{"compound": "gaseous InMe(SMe)", "system": "name: (methanethiolato)(methyl)indium", "method": "binary-encounter-Bethe (BEB) theory on Hartree-Fock orbitals with an ωB97M-V threshold", "remark": "this method missed its lab check", "maximum total ionisation cross section by electron impact [Å²]": 14.2}
{"compound": "gaseous SbH", "system": "name: antimony monohydride", "method": "binary-encounter-Bethe (BEB) theory on G0W0 levels//ωB97X-D3(BJ)", "remark": "this method missed its lab check", "maximum total ionisation cross section by electron impact [Å²]": 5.84}
{"compound": "gaseous BiH", "system": "name: bismuth monohydride", "method": "binary-encounter-Bethe (BEB) theory on Hartree-Fock orbitals with an ωB97M-V threshold", "remark": "this method missed its lab check", "maximum total ionisation cross section by electron impact [Å²]": 6.29}
{"compound": "gaseous Ru(NH2)", "system": "name: amidoruthenium", "method": "binary-encounter-Bethe (BEB) theory on G0W0 levels//ωB97X-D3(BJ)", "remark": "not checked against measurements", "maximum total ionisation cross section by electron impact [Å²]": 11.6, "position of the maximum in the electron ionisation cross-section [eV]": 66}
{"compound": "gaseous SiH(OEt)2", "system": "name: diethoxohydridosilicon", "method": "binary-encounter-Bethe (BEB) theory on G0W0 levels//ωB97X-D3(BJ)", "remark": "this method missed its lab check", "maximum total ionisation cross section by electron impact [Å²]": 18.6}
{"compound": "gaseous AlMe2Br", "system": "name: bromodimethylaluminium", "method": "binary-encounter-Bethe (BEB) theory on Hartree-Fock orbitals with an ωB97M-V threshold", "remark": "this method missed its lab check", "maximum total ionisation cross section by electron impact [Å²]": 12.9}
{"compound": "gaseous ZrOF", "system": "name: fluorooxozirconium", "method": "binary-encounter-Bethe (BEB) theory on G0W0 levels//ωB97X-D3(BJ)", "remark": "not checked against measurements", "maximum total ionisation cross section by electron impact [Å²]": 7.91, "position of the maximum in the electron ionisation cross-section [eV]": 83}
{"compound": "gaseous InMe(OH)", "system": "name: hydroxo(methyl)indium", "method": "binary-encounter-Bethe (BEB) theory on G0W0 levels//ωB97X-D3(BJ)", "remark": "this method missed its lab check", "maximum total ionisation cross section by electron impact [Å²]": 10.1}
{"compound": "gaseous AlCl(OEt)", "system": "name: chloro(ethoxo)aluminium", "method": "binary-encounter-Bethe (BEB) theory on Hartree-Fock orbitals with an ωB97M-V threshold", "remark": "this method missed its lab check", "maximum total ionisation cross section by electron impact [Å²]": 12.6}
{"compound": "gaseous Ni(OH)2", "system": "name: dihydroxonickel", "method": "binary-encounter-Bethe (BEB) theory on G0W0 levels//ωB97X-D3(BJ)", "remark": "not checked against measurements", "maximum total ionisation cross section by electron impact [Å²]": 7.74, "position of the maximum in the electron ionisation cross-section [eV]": 105}
{"compound": "gaseous Zr(OMe)4(NH3)", "system": "name: amminetetramethoxozirconium", "method": "binary-encounter-Bethe (BEB) theory on G0W0 levels//ωB97X-D3(BJ)", "remark": "not checked against measurements", "maximum total ionisation cross section by electron impact [Å²]": 28.6, "position of the maximum in the electron ionisation cross-section [eV]": 80}
{"compound": "gaseous NiCl2(NH3)", "system": "name: amminedichloronickel", "method": "binary-encounter-Bethe (BEB) theory on G0W0 levels//ωB97X-D3(BJ)", "remark": "not checked against measurements", "maximum total ionisation cross section by electron impact [Å²]": 13.1, "position of the maximum in the electron ionisation cross-section [eV]": 81}